Within PBE+D3(BJ), a neutral vacancy on the tellurium sublattice (V_Te) (site 6 of 6) in Bi5SbTe6 (P3m1, #156) (supercell size: 36 atoms, reference: pure elements) (remark: doubtful) is found to have an E_form of 2.1 eV.
Within PET-OMat-S (machine-learned potential), NaLiNb2O6 (R3) is found to have a V/N of 12 Å^3/atom.
CaPd2As2 (I4/mmm) was studied in r2SCAN meta-GGA, where its ΔEf equals -0.8 eV atom⁻¹.
the TiNiSi2(100) surface (Pmn21, #31) (7.6 Å thick film) was studied in r2SCAN meta-GGA (remark: doubtful: it includes the strain energy of another functional's geometry), where its surface energy per unit area equals 1.5 J/m².
Within DFT (PBEsol), the bcc Mo(311) surface (5.7 Å thick film) is found to have an average nearest-neighbor distance ⟨dNN⟩ of 2.557 Å, a distance between the top and bottom atomic planes of the slab of 4.755 Å and a smallest interatomic separation of 2.543 Å.
A (11-20)-oriented surface of zincite (ZnO) (4.9 Å thick film) was studied in DFT (PBE), where its average nearest-neighbor distance ⟨dNN⟩ equals 1.919 Å, its distance between the top and bottom atomic planes of the slab equals 3.292 Å and its smallest interatomic separation equals 1.885 Å.
Within DFT (PBE), TaRuN (P4/nmm, #129) is found to have a bulk elastic modulus of 293 GPa.
Within r2SCAN meta-GGA, Y6TaNbO14 (C2/m) (remark: doubtful: it includes the strain energy of another functional's geometry) is found to have a ΔEf of -3.7 eV atom⁻¹.